## ordered Ba₀.₅Ca₀.₅AgAs (P-3m1, trigonal), Au at the Ag position (Au_Ag), 1 in every 8 substituted
r²SCAN results
lattice parameter along the a axis: 4.541 Å
c-axis lattice parameter: 8.340 Å
⟨d_NN⟩ (dopant site, 3-fold coordination): 2.627 Å
ΔV/V (per-atom volumes): -0.086 %

## epsilon-FeSi, Ir at the Si position (Ir_Si), doped with 25% iridium
r2SCAN+SOC results
net spin magnetisation per cell: 8.932 μB
largest single-site spin moment (m_max): 2.318 μB
largest orbital moment magnitude on any atom: 0.092 μB

## Sn₂Co (I4/mcm, tetragonal), Pd at the Co position (Pd_Co), 1 in every 8 substituted
r²SCAN results
substitutional energy: -1.00 eV

## InGaN2 (Cc), neutral N vacancy (site 2 of 4), 32-atom cell, from the pure elements
HSE06 results
remark: doubtful: it includes the strain energy of another functional's geometry
formation energy: 3.15 eV

## ordered In₀.₅Ga₀.₅S (P2₁/m, monoclinic)
PET-OMAD-S (machine-learned potential) results
remark: without LO-TO splitting
maximum zone-center phonon frequency (no LO-TO splitting): 412 cm⁻¹

## PdRb₂SSe (Cmc2₁, orthorhombic)
PET-MAD-S 1.6 (machine-learned potential) results
G_VRH: 10.44 GPa
VRH Young's modulus: 28.24 GPa
polycrystalline Poisson's ratio ν (Hill average): 0.352
longitudinal acoustic velocity (polycrystalline average): 3.193 km/s
polycrystalline transverse sound velocity: 1.527 km/s
Debye temperature Θ_D from the average sound velocity: 166.8 K

## Ag₂ScY₃(110) surface (P4/mmm, tetragonal), 7.5 Å thick
r²SCAN results
density of states within about 0.2 eV of the Fermi energy: 1.206 states/eV per atom

## ordered Hf₀.₂₅Zr₀.₅Ti₀.₂₅S₂, neutral missing S atom (v_S) (site 8 of 8) in a sheet, periodic cell with 36 atoms
r²SCAN results
net spin magnetisation per cell: 2 μB
largest single-site spin moment (m_max): 0.520 μB

## ordered Mg₀.₄Hg₀.₄Zn₀.₂S (Cm, monoclinic), Te at the S position (Te_S) (next to 2 Hg, 1 Mg and 1 Zn), 1 in every 15 substituted
HSE06 results
remark: doubtful: it includes the strain energy of another functional's geometry
substitutional energy: 0.68 eV

## Co₆CaAs₄ (P-6m2, hexagonal)
PBEsol results
density of states within about 0.4 eV of the Fermi energy: 0.694 states/eV per atom

## In₂RhIr (Fm-3m, cubic)
r²SCAN results
mean atomic volume: 16.6 Å^3/atom

## Zn3Sb2O6 (P21/c)
r²SCAN results
average electron effective mass: 2.26 m_e

## AgLa₃Mg₂ (C2/m, monoclinic)
TASK results
density of states within about 0.4 eV of the Fermi energy: 0.791 states/eV per atom

## AlIrTiMg (F-43m, cubic)
PBEsol results
formation energy from the elements: -0.64 eV/atom

## Fe₂K₆O₅ (Cm, monoclinic), neutral missing K atom (v_K) (4-fold site), periodic cell with 26 atoms
HSE06 results
largest atomic shift in the host crystal: 3.356 Å

## TiTaMn (I4mm), (110) surface, 10.7 Å film
r2SCAN+rVV10 results
work function Φ: 4.61 eV

## Hf5In2 (P-1), Zn substituting for In, 1 in 8
SG4 results
remark: doubtful: it includes the strain energy of another functional's geometry
substitutional energy: 0.45 eV

## AuPtCaSr (F-43m, cubic)
LDA results
elastic constant C44: 35.59 GPa
polycrystalline Poisson's ratio ν (Hill average): 0.312
longitudinal acoustic velocity (polycrystalline average): 3.457 km/s
polycrystalline transverse sound velocity: 1.807 km/s
Debye temperature Θ_D from the average sound velocity: 213.3 K

## PdIrSi₂(001) surface (P2₁/m, monoclinic), 12.1 Å thick
HSE06 results
work function Φ: 4.68 eV

## Pt2AuSn4, (0001) film, about 9 Å thick (on the ordered crystal's own axes), with Ge for the outermost Sn
r²SCAN results
calculated bandgap: 0.00 eV

## Sn₂AuNi₂ (P3m1, trigonal), neutral missing Au atom (v_Au), periodic cell with 30 atoms
r²SCAN results
mean outward NN displacement Δr around the defect: -0.075 Å
largest atomic shift in the host crystal: 0.184 Å

## HfSn₂SiO₆ (R3, rhombohedral), two-dimensional (2D) nanosheet, 2-layer stack
optB88-vdW results
calculated lowest direct band-gap energy E_dir: 3.301 eV

## Ruddlesden-Popper Cu₂K₃F₇
r²SCAN results
lattice parameter along the a axis: 4.031 Å
c-axis lattice parameter: 20.84 Å
expt.: a = 4.156, c = 20.52 Å (Sr3Ti2O7 type, single crystal, X-ray diffraction)

## Cu₃CsSTe (Cm, monoclinic)
r²SCAN results
lattice parameter along the a axis: 9.197 Å
unit-cell parameter b: 5.309 Å
c-axis lattice parameter: 7.531 Å
mass per unit volume: 4.364 g/cm^3
average nearest-neighbor distance ⟨d_NN⟩: 2.445 Å
average distance from Te to its 3 nearest neighbors: 2.463 Å

## Zr₄PN₂ (Cmcm, orthorhombic)
HISS results
density of states within about 0.4 eV of the Fermi energy: 0.350 states/eV per atom

## Sc₄PN₃ (Pm-3m, cubic)
PET-OMat-S (machine-learned potential) results
remark: doubtful: the cell and its end members may not have kept one structure
mixing energy relative to ScN and ScP in the Fm-3m structure: 345.6 meV per atom

## Pd₂ScY (Fm-3m, cubic), neutral Y antisite on the Sc site (Y_Sc), 32-atom host supercell, chemical potentials taken from the elemental phases
OFR2 results
remark: doubtful: it includes the strain energy of another functional's geometry
formation energy: -0.08 eV

## ordered Ba₀.₅Sr₀.₅Pt₄B (P6/mmm, hexagonal), Ga at the B position (Ga_B), 1 in every 6 substituted
r²SCAN results
lattice parameter along the a axis: 5.614 Å
c-axis lattice parameter: 7.648 Å
⟨d_NN⟩ (dopant site, 6-fold coordination): 2.431 Å
ΔV/V (per-atom volumes): 2.323 %

## Mo7Ag (C2/m), Li substituting for Ag, 1 in 4
HSE06 results
density of states within about 0.4 eV of the Fermi energy: 0.504 states/eV per atom

## ZrMgSb₂(10-10) surface (P-3m1, trigonal), 3.5 Å thick
r²SCAN results
work function Φ: 4.42 eV

## Rh6NiAl5 (Cmmm), (010) surface, 6.3 Å film
HSE06 results
remark: doubtful
work function Φ: 4.64 eV

## NiBa₃N₂O (P4/mmm, tetragonal), neutral missing O atom (v_O), periodic cell with 28 atoms
HSE06 results
remark: doubtful: the moment doesn't fit the electron count, so bands are partly filled on this k-mesh
calculated largest spacing between adjacent energy levels near the Fermi level: 0.520 eV
calculated energy gap between occupied and unoccupied states: 0.000 eV
net spin magnetisation per cell: 7.5 μB
largest single-site spin moment (m_max): 1.253 μB